First-principles data

Compound & Symmetry & Theory & Remark & net spin moment [μ_B/atom] \\
\hline
cubic perovskite MoSrO$_3$ & - & DFT-r2SCAN & - & 0.0 \\
TiLuF$_6$ & Fm$\bar{3}$m, #225 & DFT-r2SCAN & - & 0.0 \\
LuCs$_3$Br$_6$ & R$\bar{3}$c, #167 & DFT-r2SCAN & - & 0.0 \\
NiCeGe & P6$_3$/mmc, #194 & DFT-r2SCAN & the magnetic order is undecided & 0.0 \\
Cs$_{3}$TaTe$_{4}$ & P-42$_{1}$c & DFT-PBE & - & 0.0 \\
WVF$_6$ & R$\bar{3}$, #148 & r²SCAN+U & - & 0.6 \\
CdBaLi$_3$ & Fmm2, #42 & DFT-r2SCAN & - & 0.0 \\
MoUCa$_2$O$_6$ & P2$_1$/c, #14 & r²SCAN+U & - & 0.4 \\